First-principles data

[r²SCAN shifted to the HSE06 gap] trigonal BiF6HgRb (No. 149): refractive index at 589 nm (across c) = 1.61, refractive index at 589 nm (along c) = 1.53
[r²SCAN+U] trigonal Cl6KMgNp (No. 163): quadrupole coupling size (Mg) = 0.138 MHz, highest NQR line (Mg) = 0.041 MHz, field gradient Vzz (Cl) = -4.18 ×10²¹ V/m², field gradient's asymmetry (Cl) = 0.46, quadrupole coupling size (Cl) = 8.26 MHz, highest NQR line (Cl) = 4.27 MHz
[r²SCAN] tetragonal In5IrSc (No. 123): theoretical band gap = 0.00 eV
[r²SCAN+rVV10] Rb12KO7 (R-3): magnetisation = 0.020 T, spin polarisation at Fermi level = -100 %
[r²SCAN+rVV10] triclinic AuBr6Rb2Sb (No. 1): electrons per atom (filled shells, Sb 5p) = 2.2, electrons per atom (filled shells, Br 4p) = 5.5, band centre from the valence band top (filled shells, Br 4p) = -2.29 eV
[r²SCAN] ruarsite (AsRuS) (No. 14): nearest neighbours (Ru–S) = 2.31 Å, nearest neighbours (As–S) = 2.38 Å
[r²SCAN] zircon-type AsO4Sm: mean electron mass = 0.48 electron masses
[r²SCAN] hexagonal LaSnZn (No. 187): electrons per atom (filled shells, Sn 5s) = 1.4, band centre from the Fermi level (filled shells, Sn 5s) = -7.64 eV, electrons per atom (filled shells, Sn 5p) = 3.4, band centre from the Fermi level (filled shells, Sn 5p) = -2.22 eV
[r²SCAN] tetragonal Bi2OSrTi2 (No. 123): nearest neighbours (Ti–O) = 2.05 Å, nearest neighbours (Ti–Bi) = 2.96 Å, nearest neighbours (Sr–Bi) = 3.52 Å
[r²SCAN] orthorhombic Hf4N2Si (No. 63): nearest neighbours (Hf–N) = 2.20 Å, nearest neighbours (Hf–Si) = 2.59 Å
[r²SCAN] rhombohedral Au9LaSn2 (No. 166): unscreened plasma energy of free electrons = 3.70 eV, least unscreened plasma energy over polarisations = 3.51 eV, lowest plasmon = 11.30 eV, plasmonic quality −ε1/ε2 at 633 nm = 0.25, sunlight absorbed by an opaque piece = 35 %, daylight through a 10 nm film = 24 %
[r²SCAN+rVV10] monoclinic Br6K3Na2Rb (No. 12): distance to the next valence band = 0.00 eV
[r²SCAN] Pd2Pt6Zn (P42/mnm): reflectance (450 nm) = 66 %, reflectance (550 nm) = 71 %, reflectance (633 nm) = 76 %, reflectance (650 nm) = 76 %
[r²SCAN+U] Na3Co5O10 (Cm): hole mass (along a) = 6.0 m_e, hole mass (along b) = 12 m_e, hole mass (normal to the ab plane) = 14 m_e
[r²SCAN] orthorhombic AcGaLa2N4 (No. 63): mean Bader charge (La) = 1.84 e, mean Bader charge (Ga) = 1.31 e, mean Bader charge (Ac) = 2.02 e, mean Bader charge (N) = -1.76 e
[r²SCAN] tetragonal BiIn2Pd8 (No. 123): colour CIELAB (L*) = 85, colour CIELAB (a*) = -1, colour CIELAB (b*) = 5, colour CIELAB (C*) = 5
[r²SCAN+U] orthorhombic GeO4V (No. 65): mean Bader basin volume (Ge) = 6.1 Å³, mean Bader basin volume (V) = 6.7 Å³, mean Bader basin volume (O) = 11.1 Å³
[HSE] Ba6IrTe2I3 (C2/m): theoretical band gap = 0.00 eV
[r²SCAN] Zr2CoCuGe2 (P3m1): shear modulus = 87.9 GPa, Young's modulus = 220 GPa, Poisson ratio = 0.25, density = 7.77 g/cm³, hydrostatic bulk modulus = 147 GPa, universal anisotropy index = 0.13
[r²SCAN] rhombohedral AlCu2LaPd4 (No. 166): states at the Fermi level = 0.43 per eV per atom
[r²SCAN] triclinic Bi9O26Si6 (No. 1): net moment = 0.02 μB per atom
[r²SCAN+U] monoclinic Br5LiNpTl (No. 15): sizes of spin moments (with spin-orbit coupling, Np) = 3.65 μB, net spin moment (with spin-orbit coupling) = 3.88 μB per formula unit
[r²SCAN] triclinic F4NaYb (No. 1): theoretical least direct gap = 1.11 eV, theoretical band gap with spin-orbit coupling = 0.79 eV
[r²SCAN] rhombohedral CaMg2O8Rh3 (No. 160): states at the Fermi level = 0.087 per eV per atom
[r²SCAN] orthorhombic Al3Cu2HfPdZr2 (No. 38): colour CIELAB (L*) = 77, colour CIELAB (a*) = 0.00, colour CIELAB (b*) = 1, colour CIELAB (C*) = 1
[HSE] trigonal Br8CsMn2Sr (No. 147): theoretical gap of one spin = 5.66 eV
[r²SCAN shifted to the HSE06 gap] monoclinic CeCuLiS3 (No. 11): refractive index at 589 nm (along b) = 2.57, refractive index at 589 nm (at 9° from c) = 2.94, refractive index at 589 nm (nearly perpendicular to the bc plane) = 3.01
[r²SCAN] tetragonal Co2EuP2 (No. 139): absorption of a small sphere in water (400 to 700 nm) = 24 μm²/μm³, absorption of a small sphere in water (700 to 1350 nm) = 7.5 μm²/μm³
[r²SCAN shifted to the HSE06 gap] monoclinic K3Na2O6Re (No. 12): refractive index at long wavelengths = 1.96, electronic permittivity = 3.84, refractive index at 589 nm = 2.04, birefringence at long wavelengths = 0.012, birefringence at 589 nm = 0.014, Abbe number = 15
[r²SCAN] orthorhombic C2Cr2Sc (No. 70): states at the Fermi level per eV per atom of its element (Sc 3d) = 0.34, states at the Fermi level per eV per atom of its element (Cr 3d) = 0.74, states at the Fermi level per eV per atom of its element (C 2p) = 0.052
[r²SCAN] rhombohedral InLaO3 (No. 167): energy above hull = 40 meV/atom, cohesive energy = 5.73 eV/atom, density = 7.12 g/cm³
[r²SCAN] tetragonal BiTi2 (No. 139): colour CIELAB (L*) = 80, colour CIELAB (a*) = 1, colour CIELAB (b*) = 1, colour CIELAB (C*) = 2